Calculated properties

monoclinic ZrO2 (P21/c), Si on Zr's site, net spin 1 μB at charge -1 and 0 μB at charge -2
functional: DD-r²SCAN
remark: a lower electronic state was found; such values missed their lab check
E(q = -1, R_eq of q = -2) − E(q = -1, R_eq of q = -1): 1.22 eV
dimensionless Huang–Rhys coupling constant S for the defect relaxing in charge state -1 from its charge -2 geometry: 21
effective phonon energy ħΩ in charge state -1, along the -1/-2 configuration coordinate: 53 meV
E(q = -2, R_eq of q = -1) − E(q = -2, R_eq of q = -2): 0.94 eV
dimensionless Huang–Rhys coupling constant S for the defect relaxing in charge state -2 from its charge -1 geometry: 18
effective phonon energy ħΩ in charge state -2, along the -1/-2 configuration coordinate: 46 meV

barium-doped Hf0.5Zr0.5O2 in the polar Pca2_1 phase, Ba on 3.12% of cation sites with compensating V_O on 1.56% of O sites, (001) film with ε_xx = ε_yy = +2% in the film plane, one quasirandom Zr16Hf15BaO63 supercell, monodomain, index 1 for the long axis, index 3 for the polarization direction relative to fluorite
functional: LDA
remark: not checked against measurements
piezoelectric tensor component e33: -2.14 C m⁻²
piezoelectric tensor component e31: -2.23 C m⁻²
piezoelectric tensor component e32: -1.92 C m⁻²
piezoelectric tensor component e15: -0.45 C m⁻²
piezoelectric tensor component e24: 0.50 C m⁻²

low-density amorphous InGaZnO4 (5.53 g/cm³), O atom (bonded to 2 Ga and 2 Zn; to 1 Ga and 2 Zn without the defect; 3.44 Å from the defect) at an O vacancy holding one H (charge -1; as H on metal; the missing O was bonded to 2 In and 1 Ga; nearest metals In at 1.4 Å, In at 2.1 Å, Ga at 2.7 Å, Ga at 3.2 Å and Zn at 3.2 Å)
functional: LAK on r²SCAN geometries
remark: such values missed their lab check; a learned potential made the glass; it may ionize in a larger cell; metals trap two of the electrons, and in HSE06 such forms are almost never as stable as charge +1
nuclear quadrupole coupling constant C_Q of ¹⁷O: -4.57 MHz

a-In–Ga–Zn–O with cation ratio In:Ga:Zn = 4:2:3, Zn atom (bonded to 5 O; 3.45 Å from the defect) at an O vacancy holding one H (charge +1; as H on metal; the missing O was bonded to 2 In and 1 Ga; nearest metals Ga at 1.7 Å, In at 2.2 Å, In at 2.3 Å, Zn at 2.7 Å and Zn at 3.5 Å)
functional: LAK on r²SCAN geometries
remark: such values missed their lab check; a learned potential made the glass; the sign means little, as η is near 1
C_Q(⁶⁷Zn): 14.8 MHz

the gas-phase reaction Ta(vinyl)Cl4 → TaHCl4 + C2H2
functional: PBE0-D3(BJ)
remark: not checked against measurements
ΔrH(298 K): 191.5 kJ mol⁻¹
entropy change of the reaction at 298 K and 1 bar: 135 J/(mol K)

monoclinic HfO2, N in an interstitial position (N_i), charge +2, spin 1/2, about C1 symmetry, nucleus: O with 4 Hf at 2.08 to 2.26 Å, 2.42 Å from the atom with the most spin
functional: PBEsol on HSE06 geometries
¹⁷O isotropic hyperfine coupling constant: -12.5 MHz
oxygen-17 anisotropic hyperfine constant b, defined by A∥ = a + 2b: -4.01 MHz
¹⁷O quadrupole coupling constant: -1.08 MHz
∫(ρ↑ − ρ↓) dV over the atom's Voronoi cell: 0.024 electrons

amorphous ternary oxide containing indium and zinc in a mole ratio of 1 to 1, Zn atom (neighbours O at 1.91, 1.96, 1.97 and 2.04 Å; nearest metal In at 2.91 Å; 3.96 Å from the defect) at interstitial H (charge +1; as a hydroxyl; nearest metals In at 2.3 Å, Zn at 2.5 Å, In at 2.6 Å, In at 2.6 Å and In at 2.9 Å)
functional: LAK on r²SCAN geometries
remark: such values missed their lab check; a learned potential made the glass
C_Q(⁶⁷Zn): 14.2 MHz
quadrupole asymmetry parameter η: 0.41

bare (0001) face of ruthenium, reaction EtI → I* + C2H5* (EtI = iodoethane), 1.01 nm² of surface per supercell
functional: optB88-vdW//r²SCAN+rVV10
remark: not checked against measurements
ΔE_rxn (separated reactants → adsorbed products): -2.76 eV

neutral Rh atom interacting with a neutral Cd atom in vacuum, lowest-lying electronic state obtained
functional: scalar-relativistic r²SCAN
energy of the HOMO with the atoms 2.4 Å apart: -3.92 eV

reaction of the F⁻ anion with GeF3–OGe(OH)3 (model compound for GeO2) that cleaves the Ge–O linkage in water, 3 added explicit waters, c(etchant) = 1 mol/L, along the associative path
functional: ωB97M-V/C-PCM//B3LYP-D4
remark: this method missed its lab check; no saddle was found, so a constrained structure stands in for it; in ωB97M-V/SMD it lies below a neighboring minimum, so is no barrier from that side
free energy of the Ge–F bond-forming transition state TS1 relative to the isolated reactants at 25 °C: 4.4 kJ mol⁻¹

gas-phase dissociative ionization e⁻ + GeHMe2 → GeMe2 + H⁺ + 2 e⁻
functional: CCSD(T)//ωB97X-D3(BJ)
remark: not checked against measurements; a structure keeps a stray imaginary mode
thermochemical threshold E_th(0 K): 15.90 eV

Mo (Im-3m, cubic), Y solute substituting for Mo at the screw dislocation with Burgers vector 1/2⟨111⟩, Burgers vector b = 1/2⟨111⟩, ξ = ⟨111⟩, linear defect density of 1 per 8.1 Å
functional: RPBE on PBEsol geometries
remark: the same calculation in r2SCAN missed its lab check in other metals
defect–dislocation binding energy, positive for attraction: 0.48 eV

elementary step Ir(C2H5)(CO)3* → Ir(CO)3* + C2H5* on IrAl(110) with mixed Al/Ir termination
functional: optB88-vdW//rev-vdW-DF2
remark: this method puts whole depositions too far uphill
ΔE_rxn (species adsorbed separately): -0.11 eV

dissociation of adsorbed CH3C(CH2)CH3 into adsorbed CH3C(CH2)CH2 and H on the N/Ti-terminated TiN(100) surface
functional: r²SCAN+rVV10//rev-vdW-DF2
remark: the same calculation in rev-vdW-DF2 missed its lab check
forward activation barrier from the adsorbed reactant: 1.14 eV
saddle-point energy with respect to the gaseous reactant: 0.35 eV

HCOOH on Si(100)-(2×1) where every dimer carries one OH on one atom and one H on the other, the OH always on the same side of the row, coverage 0.85 per nm², reacted: 1 of its O on 1 Si, its C on 1 Si, inserted into a surface bond, and in the surface 1 Si-Si bond opened
functional: RPBE-D3//r²SCAN+rVV10
remark: not checked against measurements; other products may be lower
adsorption energy with surface reaction, referenced to the gas-phase molecule (exothermic negative): -0.53 eV

Ag (Fm-3m, cubic), V substituting for Ag at the (111) coherent twin boundary
functional: r2SCAN
remark: not checked against measurements
segregation energy at the site closest to the fault plane (negative = bound): 0.016 eV
segregation energy at the lowest-energy site near the fault (negative = bound): 0.008 eV

single Au atom on freestanding 1T-TiS2 monolayer with two S vacancies at nearest sites on opposite faces, at the energy maximum along the penetration reaction coordinate
functional: r²SCAN+rVV10
remark: the spin state depends on the k-mesh
Hirshfeld spin population of Au, N↑ − N↓: 0.01 μ_B
total magnetic moment: 2.73 μ_B

Mn impurity in the Σ5 (001) twist GB of fcc Rh, replacing Rh at the most open boundary site, coverage of one solute atom per 0.72 nm²
functional: r2SCAN
remark: this method missed its lab check
segregation energy relative to a substitutional site in bulk Rh (negative = favorable segregation): -0.17 eV

Cu (Fm-3m, cubic), (111) cleavage through a layer of substitutional Se on Cu sites, 1 Se per 4 primitive in-plane unit cells (planar density 4.52 × 10¹⁴ cm⁻²), electrically neutral cell, fracture plane between layers initially 2.06 Å apart
functional: r²SCAN+rVV10 on r²SCAN geometries
remark: not checked against measurements
change in rigid work of separation per Se atom relative to the pure crystal: -1.62 eV
maximum traction under rigid separation (estimated at the r2SCAN peak-traction opening): 15.9 GPa
relative shift of the maximum traction from the pure-crystal value, estimated at the opening of maximum traction in r2SCAN: -33.7 %

a-In–Ga–Zn–O with cation ratio In:Ga:Zn = 10:1:1, O atom (bonded to 2 In and 1 Ga; 2.96 Å from the defect) at an O vacancy holding one H (charge +1; as H on metal; the missing O was bonded to 2 In and 1 Ga; nearest metals Ga at 2.0 Å, In at 2.4 Å, In at 2.7 Å, In at 3.1 Å and In at 3.3 Å)
functional: r2SCAN
remark: not checked against measurements; a learned potential made the glass; without the cell's charged background, about 0.2 eV higher per unit of positive charge; with the core hole its sign may differ
O 1s XPS binding energy shift (initial-state approximation) referenced to the mean of all O sites in the defect-free film: 0.01 eV
change in the atom's initial-state O 1s binding energy on introducing the defect: 0.15 eV

a-In–Ga–Zn–O with cation ratio In:Ga:Zn = 1:1:2, O atom (neighbours Zn at 1.92 Å (which has 4 O), Zn at 1.96 Å (3 O), In at 2.17 Å (5 O), In at 2.29 Å (6 O); 3.41 Å from the defect) at an O vacancy holding one H (charge -1; as H on metal; the missing O was bonded to 1 In, 1 Ga and 2 Zn; nearest metals Zn at 1.9 Å, Zn at 1.9 Å, In at 2.5 Å, Ga at 2.9 Å and In at 3.4 Å)
functional: r²SCAN ΔSCF
remark: not checked against measurements; a learned potential made the glass; it may ionize in a larger cell; metals trap two of the electrons, and in HSE06 such forms are almost never as stable as charge +1; includes a lasting rearrangement of the glass; without the cell's charged background, about 0.2 eV higher per unit of positive charge
O 1s core-level binding energy shift relative to the O average in the defect-free film: -0.36 eV

TiSi2 (Cmcm), Si vacancy, site of multiplicity 4 and symmetry m2m, lowest such form found
functional: r2SCAN
relaxation volume in a 108-site supercell: -3.2 Å3

bare Pt(111), C atom (in C5MoO5; bonded to O and Mo, and to Pt of the surface; one of 3 alike) of the adsorbed product of the step Mo(CO)6 → Mo(CO)5* + CO*, coverage 0.94 per nm²
functional: RPBE ΔSCF on r²SCAN+rVV10 geometries
remark: its lab check passed, but had no case like this; the program warned about the relaxation's electronic state; the product may have lower forms
binding energy E_b of the carbon 1s level with respect to the Fermi energy after calibration to one experimental line: 285.33 eV

methylated amorphous SiO2 (a model of SiOCH), with 2.8 Si-CH3 and 1.4 OH per nm², reaction O-H* + Ru(PhEt)(Et-chd) → O-Ru(PhEt)(Et-chd·H)* (Ru(PhEt)(Et-chd) = (1-ethyl-1,4-cyclohexadiene)(ethylbenzene)ruthenium) at a full inhibitor layer of butylphosphonic acid (bound by BuPO3H2 + OH* → PC4H10O3* + H2O; 0.7 per nm²), 1.45 nm² cell, gas at 10 Pa
functional: transition-state theory on r²SCAN+rVV10
remark: not checked against measurements; one patch of a glass that a learned potential made; the product can fall back, so it assumes a further step that takes 1 s; the slab may have a lower form; with estimated vibrations
log10 of the net turnover frequency in s⁻¹ at 150 °C, neglecting competing reactions: -17.9
log10 of the net turnover frequency in s⁻¹ at 250 °C, neglecting competing reactions: -17.6
log10 of the net turnover frequency in s⁻¹ at 350 °C, neglecting competing reactions: -17.3